| compound | symmetry | case | functional | remark | result |
|---|---|---|---|---|---|
| dissociation of HfI<sub>2</sub>* into HfI* and I* on the Si-terminated HfSi(210) surface (lattice parameters b < c < a) | - | - | r2SCAN+rVV10//rev-vdW-DF2 | the same calculation in rev-vdW-DF2 missed its lab check; the top lies below the separated reactants or products | activation energy from the adsorbed reactant 1.07 eV |
| gaseous MoCpMe(CO) | - | name: carbonyl(cyclopentadienyl)(methyl)molybdenum | binary-encounter-Bethe (BEB) theory on Hartree-Fock orbitals with an ωB97M-V threshold | not checked against measurements; Hartree-Fock's electronic state may differ from DFT's; a ground state's spin is unsure | maximum of the total ionization cross section σ<sub>ion</sub>(E) for electron collisions 21.1 Å²; electron energy at the ionization cross section maximum 76 eV |
| SiF<sub>2</sub> adsorbed on OH-terminated amorphous SiO<sub>2</sub> (4.1 OH nm⁻²) | - | coverage 0.69 per nm², intact | rev-vdW-DF2//r2SCAN+rVV10 | the same calculation in r2SCAN+rVV10 missed its lab check; one small patch, and a learned potential made the glass; the surface is metastable, as it has a lower form; at best metastable, as a reacted form is lower in r2SCAN+rVV10 | adsorbate binding energy E<sub>b</sub> (more negative = stronger binding) -0.69 eV |
| isolated neutral Ar–Ga atom pair | - | lowest electronic state found, positive if the Ga end is positive | scalar-relativistic r2SCAN | - | dipole moment function μ(R) at R = 1.1 Å -4.59 D; dipole moment function μ(R) at R = 1.2 Å -4.91 D; dipole moment function μ(R) at R = 1.3 Å -5.08 D; dipole moment function μ(R) at R = 1.4 Å -5.12 D; dipole moment function μ(R) at R = 1.5 Å -5.02 D; dipole moment function μ(R) at R = 1.6 Å -4.83 D |
| zinc blende GaAs | F-43m | Cr<sub>Ga</sub>, net spin 3 μB at charge 0 and 4 μB at charge -1 | DD-r2SCAN | - | ΔQ (0/-1) 2.35 amu^½ Å; peak atomic displacement for the 0/-1 charge-state pair 0.11 angstrom |
| gaseous MoI4 | - | name: molybdenum tetraiodide | ωB97M-V//ωB97X-D3(BJ) | the singlet is spin-contaminated, so the true gap is probably about twice this | ΔE<sub>elec</sub>(singlet − triplet) 0.31 eV |
| the reaction SiF4* → SiF3* + F* on Si-terminated TaSi2(10-12) | - | - | harmonic transition-state theory on r2SCAN+rVV10//rev-vdW-DF2 | the same calculation in rev-vdW-DF2 missed its lab check on barriers | log₁₀ of the forward rate constant k<sub>f</sub> (s⁻¹) at 200 °C 4.7; log₁₀ of the forward rate constant k<sub>f</sub> (s⁻¹) at 300 °C 5.9; log₁₀ of the forward rate constant k<sub>f</sub> (s⁻¹) at 400 °C 6.7; log10 of the backward rate constant in site⁻¹ s⁻¹ at 300 °C and unit coverages 4.5; log10 γ at 300 °C, γ = reaction probability per gas-surface collision -6.9 |
| clean Ru(0001) surface | - | reaction [C5H6O2]H* + TiCl4 → [C5H6O2]TiCl3* + HCl at a full inhibitor layer of acetylacetone (enol) (bound by Hacac → C5H7O2* + ½ H2; 2.5 per nm²), 1.57 nm² cell, gas at 10 Pa | transition-state theory on optB88-vdW//r2SCAN+rVV10 | not checked against measurements; from a constrained structure, not a true saddle; the top may be a constrained point on the way into the layer; with estimated vibrations | Arrhenius activation energy at 250 °C, relative to the adsorbed state 0.24 eV; base-10 logarithm of the unimolecular rate constant from the adsorbed state in s⁻¹ at 250 °C 10.8; log10 of the reaction probability at 250 °C -1.0 |
| gaseous CHClBr | - | name: bromochloromethyl radical | ωB97M-V//ωB97X-D3(BJ) | - | energy change of the cation on relaxation from the neutral geometry -0.33 eV; ΔE<sub>relax</sub> (anion, neutral geometry → anion geometry) -1.00 eV |
| CCF(ads) on Ir(111) | - | - | optB88-vdW//rev-vdW-DF2 | the same calculation in rev-vdW-DF2 missed its lab check | formation energy taking CH<sub>4</sub>(g), HF(g) and H<sub>2</sub>(g) as reference states 3.53 eV |
| FCC Ag grain boundary (Σ9, asymmetric tilt, axis [1-10], planes (111)/(-1-15)) | - | - | DFT-PBEsol | not checked against measurements; may depend on the cell's size | work of separation 1.74 J/m^2 |
| Sr-doped m-ZrO<sub>2</sub> (P21/c), 3.12 cat% Sr, with 1.56% compensating O vacancies | - | clamped to the polar phase's (001) plane at -3% biaxial strain, in its own lowest orientation, one quasi-random Zr31SrO63 cell | r2SCAN+rVV10 | - | Sr effective coordination number 5.5; mean interatomic distance from Sr to its bonded neighbors 2.386 angstrom; Zr effective coordination number 6.5; mean interatomic distance from Zr to its bonded neighbors 2.112 angstrom; O effective coordination number 3.3; mean interatomic distance from O to its bonded neighbors 2.113 angstrom |
| monoclinic Ga<sub>2</sub>O<sub>3</sub> | - | (Al<sub>Ga</sub> + O<sub>i</sub>) complex, charge -1, spin 1/2, on the Ga site with 6 O at a mean 2.00 Å, about C1 symmetry, nucleus: Ga with 5 O at 1.86 to 1.99 Å, 1.99 Å from the atom with the most spin | DD-PBE0 on HSE06 geometries | this charge is never the stable one; the isotropic part lacks core polarization | A<sub>iso</sub>(⁶⁹Ga) -82.1 MHz; Ga-69 dipolar hyperfine constant A<sub>dip</sub> (A∥ = A<sub>iso</sub> + 2A_dip) -1.41 MHz |
| baddeleyite-type HfO<sub>2</sub> | - | N<sub>i</sub>, net spin 0 μB at charge +1 and 1 μB at charge 0, in a metastable form at charge +1 | HISS + one-dimensional multiphonon theory with HSE06 coupling | a lower electronic state was found; one vibration describes it poorly; from an extrapolated curve; other routes probably dominate; such values missed their lab check badly, and real capture can be far faster | electron-capture cross section of the +1 charge state at 300 K, direct multiphonon process 1.8e-19 cm² |
| an interstitial O2 molecule in amorphous InGaZnO4 of low density (5.53 g/cm³) | - | at a site beside a void where it rests at charge 0 as a triplet O2 molecule, with O bonded to no metal, and O bonded to no metal | HSE06 (relaxed in HSE06) | a learned potential made the glass; not checked against measurements, and a related check on crystals missed; one site in one model | acceptor level (−/0) below E<sub>c</sub> 0.53 eV |
| the gas-phase dissociative ionization e⁻ + PCl2(NCO) → PCl(NCO) + Cl⁺ + 2 e⁻ | - | - | ωB97M-V//ωB97X-D3(BJ) | not checked against measurements | thermodynamic threshold (T = 0 K) 16.31 eV |